First-principles data

K3AgGe4 (potassium silver germanide) in Pmmn by r2SCAN → energy separation between the two highest valence bands 0.00 eV
KNpSnCl6 in P-31c by r2SCAN+rVV10 → ΔEf -1.98 eV/atom
Rb3PuO4 (rubidium plutonium oxide) in P2/c by r2SCAN+U → Js 0.22 T
Sc2Pt2Si in C2/c by r2SCAN → average atomic basin volume of scandium from Bader analysis 10.8 Å3, average atomic basin volume of platinum from Bader analysis 23.9 Å3, average atomic basin volume of silicon from Bader analysis 17.4 Å3
FrHgAs in P63/mmc by r2SCAN+rVV10 → shortest Hg–As bond length 2.65 Å, shortest Fr–Hg bond length 3.94 Å
NiTi6N3 in P21/m by r2SCAN → ΔEf -1.30 eV/atom
Cs2OsO5 (cesium osmium oxide) in Fmm2 by r2SCAN+rVV10 shifted to the HSE06 gap → refractive index along the a axis at 589 nm 1.95, nb(589 nm) 2.18, nc(589 nm) 1.87
La-Pd-Cu-Zn compound La2PdCuZn4 in Amm2 by r2SCAN → ΔEf -0.47 eV/atom
C15H15BrN4 in P21/m by r2SCAN+rVV10 shifted to the HSE06 gap → E_onset (direct absorption, α = 1/μm) 3.96 eV, computed absorption onset relative to the band gap 0.13 eV, E_onset (direct absorption, α = 10/μm) 4.50 eV, 589 nm absorption coefficient due to k-conserving transitions 0.00 per μm, ideal PCE at 0.5 μm absorber thickness (direct transitions only) 0.0 %
Rb6OCl4 in R-3c by r2SCAN+rVV10 → B/G 1.69, longitudinal wave speed cL 3.10 km s⁻¹, transverse sound velocity 1.78 km s⁻¹, average elastic wave velocity vm 1.98 km s⁻¹, Debye temperature TD 185 K, minimum lattice thermal conductivity κ_min 0.37 W m-1 K-1
PuSnCl5 in P21/m by r2SCAN+rVV10 → Pu atomic magnetic moment μ(Pu) 4.69 μB
Na3P (sodium phosphide) in P63cm by r2SCAN → E_hull 0.0 meV atom⁻¹, E_coh per atom 2.12 eV/atom, crystal density 1.80 g/cm3; vs observed: Na3P (P63/mmc): density = 1.74 g/cm³
Ni-Cu-In compound Ni4Cu3In in Pmma by r2SCAN → N(EF) 0.59 per eV per atom
La3Cu2In3 in C2/m by r2SCAN → N(EF) 0.85 per eV per atom
Sc3Pd7Si4 (scandium palladium silicide) in C2/m by r2SCAN → volume-normalised absorption cross-section of a small spherical particle in water over 400–700 nm 17 μm²/μm³, volume-normalised absorption cross-section of a small spherical particle in water over 700–1350 nm 5.9 μm²/μm³
MgMnWO6 (magnesium manganese tungsten oxide) in P42nm by HSE06 → maximum absolute local magnetic moment on Mn (atomic-sphere integration) 2.62 μB